Computed values

## SnZn6Ag6 [#12], neutral V_Zn center (site 2 of 3), 26-atom cell, from the pure elements
SCAN+rVV10 results
remark: doubtful: it includes the strain energy of another functional's geometry
energy of formation: 0.83 eV

## ordered SrMgSi0.5Ge0.5 [#99], neutral N_i center, 24-atom cell, from the pure elements
HSE06 results
remark: doubtful: it includes the strain energy of another functional's geometry
energy of formation: 0.09 eV

## C15 Ni2Yb, neutral V_Yb center, 24-atom cell, Ni-rich
MACE-MPA-0 (machine-learned potential) results
energy of formation: 0.74 eV

## Cs3GeF7 [#127], neutral V_Cs center (6-fold site), 44-atom cell, from the pure elements
SevenNet-0 (machine-learned potential) results
energy of formation: 3.96 eV